With HSE06, we obtain for ZnAlPSe [Pmc2₁, no. 26] a magnetic moment per atom of 0.00 μ_B/atom. With r2SCAN+rVV10, we obtain for Ac₂BiAs [Fd3̄m, no. 227] a magnetic moment per atom of 0.00 μ_B/atom. With PBE, we obtain for half-Heusler HfIrBi [F4̄3m, no. 216] a magnetic moment per atom of 0.00 μ_B/atom. Calculations on NaPdO₂ [C2/m, no. 12] with r2SCAN yield a magnetic moment per atom of 0.00 μ_B/atom.